DFT results

r2SCAN+rVV10 gives the etch step HBr(g) → Br (on 1 Zr) + H (on 1 O) (HBr splitting its H-Br bond, starting over Zr and O) on hydroxylated m-ZrO₂(1̄11), 2.3 terminal OH, 2.3 bridging OH and 2.3 H₂O nm⁻² (supercell cross-section 1.33 nm²) (remark: charges from the smooth valence density) a total QTAIM charge of the gas-derived atoms at the transition state of 0.03 e and a sum of the Bader charges of the atoms from the gas phase (products adsorbed) of -0.05 e.